When Mn4NbHf in F-43m is calculated with DFT (r2SCAN), the reflectance (450 nm) is 52 %, the reflectance (550 nm) is 54 %, the reflectance (633 nm) is 56 % and the reflectance (650 nm) is 57 %.

We ran DFT (r2SCAN) on NiVNb in Imma and found that its reflectance (450 nm) is 57 %, its reflectance (550 nm) is 59 %, its reflectance (633 nm) is 59 % and its reflectance (650 nm) is 60 %.